At the DFT (LDA) level, Ga3AlN2AsP [Cm] shows a shortest N–neighbor distance in the first coordination shell of 1.945 angstrom and a distance from N to its farthest first-shell neighbor of 2.042 angstrom.
According to DFT (PBEsol), Ge1 N4 Sn2 [P2₁/m] has a shortest N–neighbor distance in the first coordination shell of 1.832 angstrom and a distance from N to its farthest first-shell neighbor of 2.061 angstrom.
At the DFT (PBEsol) level, Ga2 In1 N3 [Cm] shows a shortest N–neighbor distance in the first coordination shell of 1.903 angstrom and a distance from N to its farthest first-shell neighbor of 2.153 angstrom.
At the DFT (r2SCAN) level, YSc4N5 [C2/m] shows a shortest N–neighbor distance in the first coordination shell of 2.202 angstrom and a distance from N to its farthest first-shell neighbor of 2.361 angstrom.
At the DFT (PBEsol) level, Ga3AlN2P2 [Cm] shows a shortest N–neighbor distance in the first coordination shell of 1.877 angstrom and a distance from N to its farthest first-shell neighbor of 2.110 angstrom.
According to DFT (PBEsol), Al1 Ga1 In2 N4 [Cm] has a shortest N–neighbor distance in the first coordination shell of 1.872 angstrom and a distance from N to its farthest first-shell neighbor of 2.178 angstrom.
According to DFT (r2SCAN), N7 Nb2 Ta2 V3 [C2/m] has a shortest N–neighbor distance in the first coordination shell of 1.980 angstrom and a distance from N to its farthest first-shell neighbor of 2.293 angstrom.
According to DFT (PBE), Ge1 N8 Si4 Zr1 [Pm] has a shortest N–neighbor distance in the first coordination shell of 1.706 angstrom and a distance from N to its farthest first-shell neighbor of 1.901 angstrom.
At the DFT (PBE) level, Ge1 N4 Si2 [Pm] shows a shortest N–neighbor distance in the first coordination shell of 1.728 angstrom and a distance from N to its farthest first-shell neighbor of 1.865 angstrom.
At the DFT (PBE) level, N7 Nb2 Ti5 [C2/m] shows a shortest N–neighbor distance in the first coordination shell of 2.101 angstrom and a distance from N to its farthest first-shell neighbor of 2.202 angstrom.
At the DFT (PBE) level, In3Ga3Al2N8 [Cm] shows a shortest N–neighbor distance in the first coordination shell of 1.873 angstrom and a distance from N to its farthest first-shell neighbor of 2.199 angstrom.
At the DFT (PBEsol) level, N7 Ti4 Zr3 [C2/m] shows a shortest N–neighbor distance in the first coordination shell of 2.110 angstrom and a distance from N to its farthest first-shell neighbor of 2.290 angstrom.